First-principles data

r²SCAN+U shifted to the HSE06 gap gives Co2PdRhO6 in R3 a zero-frequency electronic refractive index of 3.45, a clamped-ion dielectric permittivity ε(∞) of 11.9, a refractive index at a wavelength of 589 nm of 5.15, a birefringence Δn at long wavelengths of 0.158, a Δn(589 nm) of 1.274 and an absorption threshold for vertical transitions at α = 1 μm⁻¹ of 1.92 eV.